- VPtS3Se in Pm, no. 6, on the lattice of SnPtS3Se: HSE06 (remark: doubtful: the cells may differ in a second way, such as a distortion that only some of them made, so their differences needn't come from the stated change) calculated band-gap energy 0.00 eV
- ordered La2Ru2Al0.5Ga0.5 in C2, no. 5, +1.2% biaxial strain in the (100) plane: PBEsol average volume per atom 21.4 Å3/atom
- VZr5C6 in C2/m, no. 12: r2SCAN formation energy -0.91 eV atom⁻¹
- ScPtCuIn in F-43m: r²SCAN+SOC calculated band-gap energy 0.00 eV
- SrCaMgPAs in Cmc21, no. 36, +3.6% biaxial strain in the (100) plane, other dimensions held: r2SCAN hole conductivity effective mass (directional harmonic mean) 0.494 m0, strain energy per atom 20.16 meV atom⁻¹, average in-plane stress (tensile positive) 3.301 GPa
- NaPb4Ta3O12 in Im-3m, no. 229, on the lattice of NaBa4Ta3O12: MN12-SX calculated Eg (direct) 3.650 eV
- Li2Ga2SiS6 in Cc, no. 9, on the lattice of Li2In2SiS6: PBEsol Voigt–Reuss–Hill shear modulus 18.56 GPa, VRH Young's modulus 44.34 GPa, isotropic Poisson ratio (VRH) 0.195, polycrystalline longitudinal elastic wave velocity vl 4.333 km s⁻¹, transverse sound velocity vt of the polycrystalline aggregate 2.668 km s⁻¹
- VSiP in P4/nmm, no. 129: r2SCAN electronic DOS in a window of about ±0.2 eV centered on the Fermi energy 0.180 states/eV per atom, Voigt–Reuss–Hill shear modulus 123.5 GPa, VRH Young's modulus 299.2 GPa, C11 355.6 GPa, C12 94.12 GPa, C13 58.18 GPa